{"compound": "Sr2Zn6Ga3", "space_group": "P-62m, #189", "method": "r2SCAN+D3(BJ)-ATM", "density of electronic states g(E) within roughly 0.4 eV on either side of the Fermi level [states/eV per atom]": 0.383}
{"compound": "Ca3TaNb3N8", "space_group": "R-3m, #166", "system": "P substituting for N (3-fold site), dopant: P, 6.25%", "method": "HSE", "density of electronic states g(E) within roughly 0.4 eV on either side of the Fermi level [states/eV per atom]": 0.204}
{"compound": "V4CrMn3", "space_group": "P4/mmm, #123", "system": "Nb substituting for Cr, site fraction 1/4", "method": "GGA-PBEsol", "remark": "doubtful: the average over energy may be far from the value at the Fermi level itself, and can even change the other way", "density of electronic states g(E) within roughly 0.4 eV on either side of the Fermi level [states/eV per atom]": 0.605}
{"compound": "FeCoAl2", "space_group": "P4/mmm, #123", "system": "Zn substituting for Al, site fraction 1/16", "method": "r²SCAN", "density of electronic states g(E) within roughly 0.4 eV on either side of the Fermi level [states/eV per atom]": 0.549, "spin polarization ratio near the Fermi energy [%]": -21.23, "net spin magnetisation per cell [μ_B]": 3.201, "largest local spin magnetic moment μ_spin [μ_B]": 1.649}
{"compound": "Cu8Sn3", "space_group": "C2/m", "method": "r²SCAN", "density of electronic states g(E) within roughly 0.4 eV on either side of the Fermi level [states/eV per atom]": 0.289}
{"compound": "TiAl7", "space_group": "Fm-3m, #225", "method": "r²SCAN", "density of electronic states g(E) within roughly 0.4 eV on either side of the Fermi level [states/eV per atom]": 0.567}
{"compound": "BiAuF6", "space_group": "Immm, #71", "method": "r²SCAN", "density of electronic states g(E) within roughly 0.4 eV on either side of the Fermi level [states/eV per atom]": 0.387}
{"compound": "Cr3Ir", "space_group": "Pm-3n, #223", "system": "Pt substituting for Ir, site fraction 1/8", "method": "HSE", "density of electronic states g(E) within roughly 0.4 eV on either side of the Fermi level [states/eV per atom]": 0.877}
{"compound": "CaCuZnAl", "space_group": "R3m", "system": "neutral Cu vacancy, 32-atom cell", "method": "DFT-LDA", "density of electronic states g(E) within roughly 0.4 eV on either side of the Fermi level [states/eV per atom]": 0.433}
{"compound": "Cr3C2", "space_group": "Cmcm, #63", "system": "N substituting for C (6-fold site), site fraction 1/12", "method": "BEEF-vdW", "density of electronic states g(E) within roughly 0.4 eV on either side of the Fermi level [states/eV per atom]": 0.800}
{"compound": "IrCoNiAl3", "space_group": "Amm2, #38", "method": "BEEF-vdW", "density of electronic states g(E) within roughly 0.4 eV on either side of the Fermi level [states/eV per atom]": 0.450, "spin polarization ratio near the Fermi energy [%]": 1.10, "largest local spin magnetic moment μ_spin [μ_B]": 0.546}
{"compound": "MgRu6As4", "space_group": "P-6m2, #187", "system": "neutral Mg on the As site (6-fold site), cell size N_atoms = 33", "method": "GGA-PBEsol", "density of electronic states g(E) within roughly 0.4 eV on either side of the Fermi level [states/eV per atom]": 0.784}
{"compound": "TaTiCu3Ga", "space_group": "Amm2, #38", "method": "GGA-PBEsol", "remark": "doubtful: it relaxed to a cell whose proportions differ from the given one's by over 8%", "density of electronic states g(E) within roughly 0.4 eV on either side of the Fermi level [states/eV per atom]": 0.920, "Ti2Cu3Ga–Ta2Cu3Ga mixing energy (Cmmm endmembers as reference) [meV per atom]": 15.94}
{"compound": "Mg2Hf2Ti", "space_group": "I4/mmm", "system": "Zn substituting for Mg, 1 in 10", "method": "DFT-LDA", "density of electronic states g(E) within roughly 0.4 eV on either side of the Fermi level [states/eV per atom]": 0.778}
{"compound": "Ta5Pd", "space_group": "P4/mmm", "method": "mTASK", "density of electronic states g(E) within roughly 0.4 eV on either side of the Fermi level [states/eV per atom]": 0.842}
{"compound": "ScCoAl5", "space_group": "P4/mmm, #123", "system": "Au substituting for Co, site fraction 1/4", "method": "TM", "density of electronic states g(E) within roughly 0.4 eV on either side of the Fermi level [states/eV per atom]": 0.321}
{"compound": "TiTa2VC3", "space_group": "R3m, #160", "method": "r²SCAN", "remark": "doubtful: the average over energy may be far from the value at the Fermi level itself, and can even change the other way", "density of electronic states g(E) within roughly 0.4 eV on either side of the Fermi level [states/eV per atom]": 0.527}
{"compound": "EuGa4", "space_group": "I4/mmm, #139", "system": "neutral Ga self-interstitial, cell size N_atoms = 25", "method": "HSE", "remark": "doubtful", "density of electronic states g(E) within roughly 0.4 eV on either side of the Fermi level [states/eV per atom]": 0.239}
{"compound": "V2SnO6", "space_group": "P-31m", "method": "WC", "density of electronic states g(E) within roughly 0.4 eV on either side of the Fermi level [states/eV per atom]": 0.459, "spin polarization ratio near the Fermi energy [%]": 78.90, "largest local spin magnetic moment μ_spin [μ_B]": 0.718}
{"compound": "Ba2RhPdGa", "space_group": "P4/nmm, #129", "system": "Rb substituting for Ba (10-fold site), dopant: Rb, 12.5%", "method": "GGA-PBEsol", "density of electronic states g(E) within roughly 0.4 eV on either side of the Fermi level [states/eV per atom]": 0.466}
{"compound": "BaCrS3", "space_group": "P63/mmc, #194", "system": "Yb substituting for Ba, dopant: Yb, 25%", "method": "r²SCAN", "remark": "4f moments left out", "density of electronic states g(E) within roughly 0.4 eV on either side of the Fermi level [states/eV per atom]": 0.569, "spin polarization ratio near the Fermi energy [%]": 69.64, "net spin magnetisation per cell [μ_B]": 9.132, "largest local spin magnetic moment μ_spin [μ_B]": 2.695}
{"compound": "In6P2As3Sb", "space_group": "P2/m, #10", "method": "GGA-PBEsol", "density of electronic states g(E) within roughly 0.4 eV on either side of the Fermi level [states/eV per atom]": 0.465, "GH [GPa]": 30.76, "Hill Young's modulus EH [GPa]": 80.66, "νH": 0.311, "isotropic aggregate VP [km s⁻¹]": 4.092, "shear sound speed (polycrystalline) [km s⁻¹]": 2.142}
{"compound": "Ti3Pd2Al2", "space_group": "R-3m, #166", "system": "neutral Al vacancy, cell size N_atoms = 28", "method": "r2SCAN+D3(BJ)", "remark": "doubtful", "density of electronic states g(E) within roughly 0.4 eV on either side of the Fermi level [states/eV per atom]": 0.716, "spin polarization ratio near the Fermi energy [%]": 15.68, "net spin magnetisation per cell [μ_B]": 6.868, "largest local spin magnetic moment μ_spin [μ_B]": 0.816}
{"compound": "SrNi2Si", "space_group": "Pmmn", "system": "neutral Si-on-Ni antisite, 32-atom cell", "method": "r²SCAN", "density of electronic states g(E) within roughly 0.4 eV on either side of the Fermi level [states/eV per atom]": 0.463}
{"compound": "Zr2Pt2SSe7", "space_group": "P3m1, #156", "system": "Sb substituting for Se (site 3 of 7), site fraction 1/21", "method": "HSE06+D3(BJ)", "density of electronic states g(E) within roughly 0.4 eV on either side of the Fermi level [states/eV per atom]": 0.146}
{"compound": "HfSi2", "space_group": "C2/c, #15", "system": "In substituting for Si (next to 4 Hf and 4 Si), site fraction 1/20", "method": "DFT-LDA", "density of electronic states g(E) within roughly 0.4 eV on either side of the Fermi level [states/eV per atom]": 0.237}
{"compound": "MgZnVO4", "space_group": "Imma, #74", "method": "BEEF-vdW", "density of electronic states g(E) within roughly 0.4 eV on either side of the Fermi level [states/eV per atom]": 0.324, "spin polarization ratio near the Fermi energy [%]": 99.78, "largest local spin magnetic moment μ_spin [μ_B]": 0.969}
{"compound": "Mo3VTe8", "space_group": "Imm2, #44", "system": "neutral Mo on the Te site (site 3 of 4), cell size N_atoms = 24", "method": "rVV10", "density of electronic states g(E) within roughly 0.4 eV on either side of the Fermi level [states/eV per atom]": 0.533, "spin polarization ratio near the Fermi energy [%]": -9.21, "net spin magnetisation per cell [μ_B]": 1.224, "largest local spin magnetic moment μ_spin [μ_B]": 0.639}
{"compound": "Sr2Pt3GaSi4", "space_group": "P-4m2, #115", "system": "neutral Ga on the Si site (site 3 of 3), cell size N_atoms = 30", "method": "r²SCAN", "density of electronic states g(E) within roughly 0.4 eV on either side of the Fermi level [states/eV per atom]": 0.348}
{"compound": "Pt5S4Se5Te", "space_group": "P3m1, #156", "system": "neutral Pt vacancy (site 4 of 5), cell size N_atoms = 45", "method": "r2SCAN+D3(BJ)", "density of electronic states g(E) within roughly 0.4 eV on either side of the Fermi level [states/eV per atom]": 0.293}
{"compound": "Zr15TiCo8", "space_group": "Imm2, #44", "method": "r2SCAN+SOC", "density of electronic states g(E) within roughly 0.4 eV on either side of the Fermi level [states/eV per atom]": 1.042}
{"compound": "MoVS4", "system": "Cl substituting for S (next to 2 Mo and 1 V) in a sheet, 1 in 24", "method": "HSE", "density of electronic states g(E) within roughly 0.4 eV on either side of the Fermi level [states/eV per atom]": 0.239}